According to rev-vdW-DF2, an ordered monolayer of the alkyne C10H18 (R-C≡CH → RCC* + ½ H2, R = octyl) on clean Rh(111) single-crystal surface (molecular coverage 4.02 nm⁻², 1 per periodic cell) (remark: this kind of calculation missed its lab check; such changes were mostly too negative) has a work function shift relative to the uncoated surface of -1.49 eV. At the RPBE//rev-vdW-DF2 level, the reaction SiCl3N(CH3)2* → N(CH3)2* + SiCl3* on Si-terminated ZrSi2(021) (axes c < a < b) (remark: a lower path, on which other bonds change too, may exist; only an estimate, as no saddle converged) shows a transition-state energy relative to the gas-phase reactant of 2.14 eV. At the ωB97M-V/SMD//B3LYP-D4 level, the first transition state in the aqueous cleavage of the Si-N bond of Si(SiH3)3-NHSiH3 (a cluster model of silicon-rich nitride) by HF2⁻ (3 further explicit waters, etchant at 1 mol/L, associative path; at this point: Si-F forms and H transfer) shows a Si(central)–N(leaving) Wiberg index of 0.58, a charge of the central Si in Knizia's intrinsic atomic orbital scheme of 0.41 e, an IAO partial charge of the leaving nitrogen atom of -1.04 e and a Wiberg bond index of the forming Si–F bond of 0.19. At the RPBE ΔSCF on r2SCAN+rVV10 geometries level, a Cl atom (bonded to Sn; one of 2 alike) of intact adsorbed SnCl4 on Ir(111) with a quarter monolayer of O adsorbed at fcc hollows in a (2×2) pattern (coverage = 0.98/nm2) (remark: not checked against measurements; at best metastable, as a reacted form is lower) shows a Cl 2p3/2 binding energy shift relative to Cl bonded to Sn in gas-phase SnCl4 (work function of the adsorbate-free surface added) of -2.89 eV. At the PBEsol ΔSCF on r2SCAN+rVV10 geometries level, a surface Ru atom (bonded to 9 Ru, and to Cl and Si of the adsorbate; 1.2 Å below the adsorbate-free surface's top heavy atom) beside the adsorbed product of the step Si2Cl6 → SiCl3* + SiCl3* (SiCl3 = trichlorosilyl) on O-precovered Ru(0001) (0.25 ML, hcp sites, 2×2) (coverage = 0.99/nm2) (remark: its lab check passed, but had no case like this; the product may have lower forms) shows a BE(Ru 3d5/2) relative to the Fermi edge with single-line experimental calibration of 279.80 eV and a Ru 3d5/2 CLS relative to the substrate component of -0.19 eV. At the r2SCAN+rVV10 level, a free-standing (001) film of 6 cation layers cut from monoclinic (P21/c) Hf0.5Zr0.5O2 (Hf and Zr in alternate planes, 2×1 cell, bare, doped with 2 Y for Hf and 1 O vacancy per 53 Å² cell, dopants in the outermost cation layer at the face with the lower vacuum level before doping) (remark: not checked against measurements) shows a mean effective co-ordination number of yttrium of 4.65, a ⟨d_bond⟩ of Y of 2.211 Å, a mean QTAIM charge of Y of 2.20 e, a shortest Y–Y distance of 4.10 Å, a nearest oxygen vacancy–yttrium distance of 2.25 Å and an average bond vector change in regions remote from the dopants of 0.03 Å. According to LAK on r2SCAN geometries, an O atom (bonded to 4 In; 3.13 Å from the defect) at an O vacancy holding one H (charge -1; as H on metal; the missing O was bonded to 1 In, 1 Ga and 1 Zn; nearest metals Zn at 1.5 Å, Ga at 1.8 Å, In at 2.0 Å, Ga at 2.7 Å and Zn at 3.5 Å) in amorphous indium gallium zinc oxide with an atomic ratio of In:Ga:Zn = 2:1:1 (remark: such values missed their lab check; a learned potential made the glass; the structure isn't a minimum in HSE06; it may ionize in a larger cell; metals trap two of the electrons, and in HSE06 such forms are almost never as stable as charge +1) has a ¹⁷O NMR quadrupolar coupling parameter C_Q of 2.52 MHz. According to r2SCAN on rescaled PBEsol geometries, a free-standing 1.1 nm thick (11-20) film of Co in P63/mmc (9 atomic layers) (remark: this method missed its lab check on elements' work functions) has a workfunction ϕ of 4.50 eV. At the harmonic transition-state theory on optB88-vdW//rev-vdW-DF2 level, decomposition of adsorbed CH3CH to adsorbed CH3 and adsorbed CH on Hf/N-terminated HfN(100) (remark: the same calculation in rev-vdW-DF2 missed its lab check on barriers) shows a log10 k_f(200 °C) in s⁻¹ of -6.9, a log10 k_f(300 °C) in s⁻¹ of -3.4, a log10 k_f(400 °C) in s⁻¹ of -1.0 and a log₁₀(k_−1/s⁻¹), reverse step, per site with θ = 1 for each reacting adsorbate, T = 300 °C of -2.7. At the optB88-vdW on rev-vdW-DF2 geometries level, an ordered monolayer of the thiol C6H6S (R-SH → RS* + ½ H2, R = phenyl) on clean Cu(110) single-crystal surface (molecular coverage 4.46 nm⁻², 2 per periodic cell) (remark: not checked against measurements; noisy by about 0.05 eV) shows a surface work function prior to functionalisation of 4.74 eV. At the DD-PBE0 on HSE06 geometries level, a rhodium dopant on an aluminum site (Rh_Al) in corundum (Al2O3) (charge +2, spin 1, about C1 symmetry, nucleus: Al with 6 O at 1.81 to 2.03 Å, 2.88 Å from the atom with the most spin) shows an e²qQ/h of ²⁷Al of -3.29 MHz and a spin-up minus spin-down electron count in the atom's Voronoi cell of 0.003 electrons. According to PBEsol, the band of the rock of SiH2 bonded to two O (mixed with the bend of OH bonded to Ga and Si; one mode per cell) at the reacting site after the step O-SiH2(NHtBu)* + H2O → O-SiH2(OH)* + tBuNH2 (earlier: SiH2(NHtBu)2 binds at O-H and loses NHtBu as tBuNH2) on amorphous InGaZnO4 with 6.9 OH per nm² (1.2 nm² cell) (remark: such values missed their lab check in r2SCAN+rVV10; one small patch, and a learned potential made the glass; the product may have lower forms) has a harmonic vibrational frequency of 640 cm⁻¹. At the r2SCAN+rVV10 level, a Br atom (in Br2HHfO; bonded to Hf, and to Hf of the surface) of the adsorbed product of the step O-HfBr3* + H2O → O-HfBr2(OH)* + HBr (earlier: HfBr4 binds at O-H and loses Br as HBr) on monoclinic HfO2(-111) hydroxylated to 2.3 bridged and 2.3 terminal OH groups/nm² (coverage = 0.76/nm2) (remark: the product may have lower forms) shows a length of the Br–Hf bond of 2.81 Å, a r(Br_ads–Hf_surf) of 2.92 Å and a perpendicular height above the outermost heavy atom of the adsorbate-free substrate of 1.1 Å. At the rev-vdW-DF2 level, the band of the symmetric N-H stretch of hydrogen-bonded NH2 bonded to Hf and Si (one mode per cell) at the reacting site after the step N-H* + HfI4 → N-HfI3* + HI on β-Si3N4(0001) with 6.0 NH2 and 6.0 NH per nm² (1.5 nm² cell) (remark: not checked against measurements; the product may have lower forms) shows a surface-normal component of the infrared intensity per cell of 0.1 km/mol. According to r2SCAN, N on O's site in rhombohedral LaAlO3 in R-3c (net spin 1 μB at charge +2 and 2 μB at charge +1, in a metastable form at charge +1) (remark: one charge is never the lowest (negative U); a lower electronic state was found; from an extrapolated curve; such barriers missed their lab check, and real ones can be far lower) has a classical electron trapping barrier from configuration-coordinate potential energy curves, defect charge +2 before capture of 0.08 eV, an electron capture barrier from Marcus theory (initial charge state +2) of 0.10 eV and a non-radiative hole-capture barrier by Marcus theory, starting from charge state +1 of 1.36 eV. According to PBEsol, zinc- and hafnium-codoped wurtzite AlN, with 16.7% and 16.7% of cation sites occupied, respectively ((0001) epitaxial film, biaxial strain of -2%, alloy modelled by one Al32Zn8Hf8N48 SQS, spatially uniform P reversal passing through hexagonal BN-like layers) (remark: the same calculation in r2SCAN+rVV10 missed its lab check; real films switch at far lower fields) has an intrinsic coercive field from the maximum slope of the switching path, forward of 34.1 MV/cm and an intrinsic switching field from the maximum slope of the energy path, backward of 34.3 MV/cm. According to RPBE, diffusion of the interstitial F along the coincidence interface of Al-terminated θ-CuAl2(001) with O-terminated α-quartz SiO2(0001) (periodic interface cell with 3:5 surface cells, 15° between the lattices, SiO2 strain 3.5% × -0.4%) (remark: the same calculation in r2SCAN missed its lab check; an idealized interface) has a migration barrier along [010] of 1.72 eV, a migration barrier along [-100] of 1.72 eV, a minimum migration barrier over directions, relative to the bulk value of 1.45 eV and a migration barrier in the easiest direction minus the bulk's, plus the segregation energy of -0.35 eV. At the r2SCAN ΔSCF level, an O atom (of a hydroxyl; neighbours Ga at 2.02 Å (which has 5 O), In at 2.16 Å (5 O), In at 2.27 Å (6 O); H at 0.996 Å; 1.0 Å from the defect) at an O vacancy holding two H (charge +2; as one H on metal and a hydroxyl; the missing O was bonded to 2 In, 1 Ga and 1 Zn; nearest metals Zn at 1.8 Å, Ga at 1.9 Å, In at 2.8 Å, In at 2.8 Å and In at 3.2 Å) in amorphous indium gallium zinc oxide with an atomic ratio of In:Ga:Zn = 3:2:1 (remark: a learned potential made the glass; without the cell's charged background, about 0.2 eV higher per unit of positive charge) shows a ΔBE(O 1s) relative to the O mean in the defect-free film of 1.79 eV. According to ωB97M-V/SMD//B3LYP-D4 with 12 explicit outer waters, aqueous [Zn(C10H12N2O8)(OH)]³⁻ (octahedral, singlet, ligand bound by 2 amine N and 3 carboxyl O; ligand, in any protonation state: ethylenediaminetetraacetate) has a total IAO charge on the outer water molecules of -0.89 e. At the HSE06-D3(BJ)//r2SCAN+rVV10 level, the etch step (*Ge)2(*GeH)Ge• + CF3I(g) → (*Ge)2(*GeH)GeI + CF3(g) (the dangling bond taking I from CF3I) on Ge(100)-(2×1), with one H on each dimer atom (1.28 nm² cell) (remark: its k-points omit Γ, so the gap may be too wide) shows a computed E_gap (thin slab, incl. surface states, before reaction) of 1.08 eV, a position of the slab's highest filled level prior to reaction, with the vacuum level set to zero of -5.12 eV, a pre-reaction lowest unoccupied energy level of the slab with respect to vacuum of -4.04 eV, a computed thin-slab band gap including surface states after the reaction step and removal of any gaseous product of 1.75 eV, a slab HOMO energy vs. vacuum after reaction, with any gas-phase product removed of -5.39 eV and a vacuum-aligned lowest unoccupied level of the product slab, free of gaseous products of -3.64 eV. At the HISS level, O interstitial near the SiO2–Si(001) interface (0.4 Å into Si from interface 1, 2 Si bonds at q = +2, 2 Si bonds at q = -2) (remark: one site in one model; one charge is only metastable; includes a wider rearrangement of the stack; its rebonding leaves an atom further out short of a bond; the same calculation in HSE06 missed its lab check) shows a (-1/-2) charge transition level above the Si VBM of 1.64 eV. At the HSE06 level, a beryllium dopant on an aluminum site adjacent to a scandium dopant on an aluminum site (Be_Al–Sc_Al) in wurtzite AlN in P6_3mc (charge +1, spin 1, about C1 symmetry, nucleus: Al with 4 N at 1.85 to 1.94 Å, 3.81 Å from the atom with the most spin) (remark: the isotropic part lacks core polarization) shows an isotropic hyperfine parameter a for ²⁷Al of -13.2 MHz and a ²⁷Al anisotropic hyperfine constant b (A∥ = a + 2b) of 0.85 MHz. According to PBE0-D3(BJ)/SMD//B3LYP-D4, aqueous-phase scission of the hafnium–oxygen bond in Hf(OH)F2-OHf(OH)3 (a molecular model for HfO2) by HCl (microsolvated by 3 additional H2O, c(preassociated etchant) = 1 mol/L, entering ligand first adds to the metal center) (remark: this method missed its lab check; includes the metal's uptake of water; the metal may hold too few waters; forms with a further bridge, which can be much lower, were left out) has a complexation free energy at 25 °C (reactant complex minus separated reactants) of -100.1 kJ/mol, a ΔG‡(TS1) vs. separated reactants (Hf–Cl formation, 25 °C) of -78.3 kJ/mol, a relative free energy of the pre-cleavage intermediate carrying a new non-aqua ligand on the metal (25 °C, sum of isolated reactants set to zero) of -127.1 kJ/mol, a ΔG of TS2 vs. separated reactants (Hf–O cleavage, 25 °C) of -66.0 kJ/mol and a Gibbs free energy change from the separated reactants to the product complex at 25 °C of -88.1 kJ/mol. According to PBEsol on r2SCAN geometries, a rhenium dopant on a nickel site (Re_Ni) in cubic NiAl in Pm-3m (remark: not checked against measurements) has a Re impurity formation energy, referenced to bulk Re and bulk Ni of 1.51 eV.